formula & system & functional & remark & (+2/+1) charge transition level above the VBM of amorphous In$_2$O$_3$ [eV] \\
\hline
N_O-H complex near the a-HfO$_2$/a-In$_2$O$_3$ interface & d$_{int}$ = 2.3 Å (in a-In$_2$O$_3$, from interface #1) & r2SCAN meta-GGA & one site in one model; a metastable level in HSE06; the glass itself may hold the carrier; the passivant doesn't stay bonded at the defect; includes a wider rearrangement of the stack; its depth differs with its charge; the same calculation in HSE06 missed its lab check & 0.92 \\